DFT results

At the r2SCAN meta-GGA level, a Ga atom (bonded to 4 O; 3.98 Å from the defect) at an O vacancy holding one H (charge -1; as H on metal; the missing O was bonded to 1 In and 2 Ga; nearest metals Ga at 1.5 Å, Ga at 1.7 Å, In at 2.7 Å, Zn at 3.1 Å and In at 3.5 Å) in amorphous 1:3:2 indium-gallium-zinc oxide (remark: such values missed their lab check; a learned potential made the glass; metals trap two of the electrons, and in HSE06 such forms are almost never as stable as charge +1) shows a nuclear quadrupole coupling constant C_Q of ⁷¹Ga of 9.5 MHz and an EFG asymmetry parameter η of 0.47. According to DD-RSH-CAM, As on the S site in 2H-tungsten disulphide has a distance between As and its nearest neighbor W in the 0 charge state of 2.52 Å, an off-center displacement of As (charge state 0) of 0.20 Å, a distance between As and its nearest neighbor W in the -1 charge state of 2.54 Å and an off-center displacement of As (charge state -1) of 0.21 Å. According to r2SCAN + Landauer transport, the (310) twin grain boundary in MnP-structured NiSi (remark: this method missed its lab check on pure metals' clean boundaries) has a RA product of 1.04 fΩ m², an average reflection probability R of 39.4 % and a Landauer G/A of 0.3772 ×10¹⁵ S/m². At the r2SCAN+rVV10//rev-vdW-DF2 level, the reaction MoO2Cl2(g) + 2 SiCl4(g) + 7 H2(g) → MoSi2(s) + 10 HCl(g) + 2 H2O(g) (remark: this method missed its lab check, putting depositions too far uphill) shows a ΔEel for the reaction of 5.12 eV, a Gibbs free energy change at 200 °C for gaseous reactants and products each at 1 bar of 3.80 eV, a Gibbs free energy change at 300 °C for gaseous reactants and products each at 1 bar of 3.45 eV and a Gibbs free energy change at 400 °C for gaseous reactants and products each at 1 bar of 3.10 eV. At the r2SCAN+rVV10//rev-vdW-DF2 level, Mo(110) slab with a CO adsorbate layer (1.12 nm² cell) shows an average binding energy per adsorbate at 0.9 per nm², with negative meaning bound of -2.19 eV, an average binding energy per adsorbate at 3.6 per nm², with negative meaning bound of -2.29 eV, an average binding energy per adsorbate at 5.3 per nm², with negative meaning bound of -2.16 eV, an average binding energy per adsorbate at 7.1 per nm², with negative meaning bound of -2.06 eV, an average binding energy per adsorbate at 8.9 per nm², with negative meaning bound of -1.99 eV and an average binding energy per adsorbate at 10.7 per nm², with negative meaning bound of -1.95 eV. According to r2SCAN + one-dimensional multiphonon theory with HSE06 coupling, a Ge interstitial in zinc-blende Si0.5Ge0.5 (an ordered alloy, net spin 0 μB at charge +2 and 1 μB at charge +1) (remark: one charge is never the lowest (negative U); from an extrapolated curve; other routes probably dominate; such values missed their lab check badly, and real capture can be far faster) has a hole capture cross-section σp at 300 K via direct multiphonon emission, defect charge q = +1 before capture of 1.6e-23 cm². At the r2SCAN meta-GGA level, an O atom (bonded to 3 In and 1 Ga; 3.00 Å from the defect) at interstitial H (charge -1; as a hydroxyl; nearest metals Ga at 2.3 Å, In at 2.6 Å, Ga at 2.7 Å, In at 3.0 Å and Ga at 3.5 Å) in amorphous In-Ga oxide (In:Ga = 2:1) (remark: such values missed their lab check; a learned potential made the glass; it may ionize in a larger cell; metals trap two of the electrons, and in HSE06 such forms are almost never as stable as charge +1; includes a lasting rearrangement of the glass) shows a C_Q (e²qQ/h) of ¹⁷O of 1.45 MHz and an EFG asymmetry parameter η of 0.84. According to PBE0-D3(BJ)//ωB97X-D3(BJ), the gas-phase electron-impact dissociative ionization e + TaF2Cl3 → TaF2Cl2⁺ + Cl + 2e (remark: not checked against measurements) has a minimum energy thermochemically required for the reaction at 0 K of 11.34 eV. According to rev-vdW-DF2//r2SCAN+rVV10, the removal of one surface atom as RuCl(g) on RuO2(110), bare before modification, with each of 3.4 O per nm² replaced by 2 Cl (1.18 nm² cell) (remark: not checked against measurements; an upper bound; its electronic state is in doubt) has a ΔE_rem (minimum over sites found, any ligands supplied by the surface) of 7.58 eV. According to scalar-relativistic r2SCAN, an isolated pair of neutral He and W atoms (lowest electronic state found) has a HOMO energy at 0.1 Å of -5.08 eV, a HOMO energy at 0.125 Å of -5.15 eV, a HOMO energy at 0.15 Å of -5.13 eV, a HOMO energy at 0.2 Å of -5.12 eV, a HOMO energy at 0.25 Å of -5.16 eV and a HOMO energy at 0.3 Å of -5.21 eV. At the HSE06 hybrid DFT level, N on C's site next to interstitial H in C (space group Fd-3m) (charge +1, spin 1/2, about C3v symmetry, nucleus: C with 4 C at 1.51 to 1.55 Å, 4.3 Å from the atom with the most spin, mean of 3 alike) shows a principal ¹³C hyperfine coupling constant of smallest magnitude of 4.39 MHz, an intermediate-magnitude principal value of the ¹³C hyperfine tensor of 4.51 MHz, a largest-magnitude principal value of the ¹³C hyperfine tensor of 6.97 MHz and a core polarisation term of the ¹³C isotropic HFCC of -0.32 MHz. According to B2GP-PLYP-D3(BJ)//ωB97X-D3(BJ), the removal of one hydrogen atom from an isolated TaHCl2 molecule to leave TaCl2 (remark: not checked against measurements; a ground state's spin is unsure) has a bond dissociation energy at 0 K of 3.01 eV. At the B2GP-PLYP-D3(BJ)//ωB97X-D3(BJ) level, the gas-phase dissociative ionization e⁻ + GaHMeCl → GaHMe⁺ + Cl + 2 e⁻ (remark: not checked against measurements) shows a minimum energy thermochemically required for the reaction at 0 K of 11.00 eV. According to r2SCAN meta-GGA, Er on the In site in zinc-blende indium(III) arsenide (neutral) has an Er–As distance to the 4 nearest As neighbors of 2.74 Å. At the r2SCAN meta-GGA level, polar o-Hf0.5Zr0.5O2 with 6.25% of the cations replaced by Mg and 3.12% of the O sites left vacant as compensation ((001) film at 0% biaxial strain, one quasi-random Hf15Zr15Mg2O62 cell, single domain, axis 1 the long one and 3 along the polarization as counted from fluorite) (remark: not checked against measurements) shows a clamped-film piezoelectric coefficient d33,f along the film normal of -1.69 pm/V. According to ωB97X-D3(BJ), gaseous HC3N (name: cyanoacetylene) has a ZPE correction of 0.752 eV, a lowest harmonic frequency of 241 cm-1 and an ω_max (harmonic) of 3474 cm-1. At the GGA-PBEsol level, Co substituting for Al at the Σ5 (310)[001] symmetric tilt grain boundary in CsCl-type NiAl (1.29 solute atoms per nm²) (remark: not checked against measurements) shows a segregation energy from the same sort of site in bulk NiAl (negative if bound) at the most stable site of -0.42 eV. According to rev-vdW-DF2, surface-bound AlH(hfacac) on Ir(111) (hfac: hexafluoroacetylacetonate) (remark: this method missed its lab check; a bond is so stretched that an adsorbate may be little more than its pieces; some starts fell apart, so it may be short-lived) has an E_form (ref. Al(s), H2O(g), CH4(g), HF(g), H2(g)) of 5.45 eV. According to LAK on r2SCAN geometries, an O atom (bonded to 3 In and 1 Ga at 1.92 to 2.41 Å) in amorphous 5:1:3 indium-gallium-zinc oxide (defect-free, quenched sample 3) (remark: such values missed their lab check; a learned potential made the glass) has a C_Q (e²qQ/h) of ¹⁷O of -1.96 MHz. According to TASK, V_O near the SiO2/4H-SiC interface, polar (0001) and (000-1) faces (1.7 Å into the amorphous SiO2 from interface 2, the C face, (000-1), of 4H-SiC against SiO2, at a site bonded to 2 Si) (remark: one site in one model; the same calculation in HSE06 missed its lab check) has a defect level (+2/0) above EV of 4H-SiC of 0.41 eV and a defect level (0/-1) above EV of 4H-SiC of 1.85 eV. At the r2SCAN meta-GGA level, a self-supporting film (orientation (001), thickness 1.25 nm) of titanium monosilicide (space group #62) (20 atomic layers, both faces Si/Ti-terminated and cut 1.13 Å above the next Si/Ti layer, 300 K, current along [010], by projection on atomic spheres) shows a proportion of the total ballistic conductance G_bal in atomic plane 7 from the top (a plane of silicon) of 0.7 %, a proportion of the total ballistic conductance G_bal in atomic plane 8 from the top (a plane of titanium) of 7.9 %, a proportion of the total ballistic conductance G_bal in atomic plane 9 from the top (a plane of titanium) of 8.6 % and a proportion of the total ballistic conductance G_bal in atomic plane 10 from the top (a plane of silicon) of 0.5 %. At the LAK + defect scattering theory level, Hf on the Ru site in ruthenium aluminide (space group #221) (remark: not checked against measurements; may not be converged with the cell's size) shows a residual resistivity per atomic percent in the dilute limit of 9.65 μΩ cm per at.%. According to HISS, an O vacancy near the interface of amorphous Al2O3 on amorphous InGaZn4O7 (3.7 Å into the amorphous InGaZn4O7 from interface 1, at a site bonded to 1 In + 3 Zn, Fermi level at the VBM of amorphous InGaZn4O7, against O2 molecules) (remark: one site in one model; not checked against measurements) has a formation energy of the +1 charge state of 1.30 eV and a formation energy of the 0 charge state of 3.37 eV. According to HSE06 hybrid DFT, Be on the Ga site in wurtzite gallium(III) nitride (charge -1) has a nearest-neighbor Be–N distance of 1.83 Å, a bond-stretching force constant k between Be and its nearest N neighbor of 1.4 eV/Å², a distance from Be to each of its 2nd to 4th closest N neighbours of 1.84 Å and a k_stretch(Be–N) for the 2nd–4th closest N atoms to Be of 1.1 eV/Å². According to optB88-vdW on rev-vdW-DF2 geometries, an ordered monolayer of the phosphonic acid C12H24F3O3P (R-PO(OH)2 → RPO3H* + ½ H2, R = 12,12,12-trifluorododecyl) on adsorbate-free Ru(0001) surface (3.17 molecules per nm², 1 per cell) (remark: not checked against measurements) has an energy of reaction per attached molecule starting from the unfunctionalised substrate and the gas (negative if downhill) of -3.41 eV. At the harmonic transition-state theory on optB88-vdW//rev-vdW-DF2 level, the reaction CH2NH* → CH2N* + H* on Si-terminated HfSi(210) (axes b < c < a) (remark: the same calculation in rev-vdW-DF2 missed its lab check on barriers) shows a base-10 logarithm of the forward reaction rate constant in s⁻¹ at 200 °C of 3.9, a base-10 logarithm of the forward reaction rate constant in s⁻¹ at 300 °C of 5.6, a base-10 logarithm of the forward reaction rate constant in s⁻¹ at 400 °C of 6.8, a log10 of the reverse rate constant in s⁻¹ at 300 °C, per site at unit coverages of 2.2 and a log10 of the reaction probability per gas-surface collision at 300 °C of 0.0. At the r2SCAN+rVV10 level, polar o-HfO2 with 6.25% of the cations replaced by Sr and 3.12% of the O sites left vacant as compensation (stress-free, one quasi-random Hf30Sr2O62 cell, lowest unconstrained path found for polarization reversal in 32 formula units) (remark: not checked against measurements) shows a polarisation switching barrier of 22.9 meV per formula unit. According to rev-vdW-DF2, gaseous Cu(C10H11O2)2 (C10H11O2 has SMILES CC(C)c1cccc([O-])c(=O)c1) (from the crystal with space group P21/c, 2 formula units per primitive cell) has a dipole moment of 0.00 D and a mean Cu–O bond distance of 1.925 Å. At the ωB97M-V//ωB97X-D3(BJ) level, gaseous HfCl3(OCH2CF3) (name: trichloro(2,2,2-trifluoroethoxo)hafnium) shows a Hf 5d character of the excess-electron orbital in the relaxed anion of 60 %, a Hf 6s character of the excess-electron orbital in the relaxed anion of 25 %, a Cl 3p character of the excess-electron orbital in the relaxed anion of 6 %, a portion of the geometry-optimised anion's extra-electron orbital falling outside the shells occupied in the free atoms of 8 % and an RMS radius of the excess-electron orbital in the relaxed anion of 1.7 Å. At the RPBE//rev-vdW-DF2 level, surface-bound CH2CCHC on aluminum-terminated θ-CuAl2(001) (remark: the same calculation in rev-vdW-DF2 missed its lab check; the surface itself rearranges) shows an E_f (vs. CH4(g), H2(g)) of 5.97 eV. According to r2SCAN+rVV10 with HSE06 band edges, interstitial Ta in arsenic selenide (space group #12) (remark: a lower state may be missing; the guest may have taken a host atom's site; spin-orbit coupling matters here, and is left out; less sure for a partly filled d or f shell; this method missed its lab check) has a (−/3+) charge transition level above the VBM of 0.68 eV and a (−/3+) charge transition level below the CBM of 0.38 eV. At the HSE06 ΔSCF on r2SCAN geometries level, a Ga atom (neighbours O at 1.83, 1.86 and 1.89 Å; H at 1.58 Å; nearest metal Zn at 2.98 Å; 1.58 Å from the defect) at an O vacancy holding one H (charge -1; as H on metal; the missing O was bonded to 2 Ga and 1 Zn; nearest metals Ga at 1.9 Å, Zn at 1.9 Å, Ga at 2.4 Å, Zn at 3.2 Å and Ga at 3.3 Å) in amorphous Ga-Zn-O with Ga:Zn = 1:1 (remark: not checked against measurements; a learned potential made the glass; metals trap two of the electrons, and in HSE06 such forms are almost never as stable as charge +1; without the cell's charged background, about 0.2 eV higher per unit of positive charge) shows a gallium 2p core-level binding energy minus its mean value in the film without defects of -0.24 eV.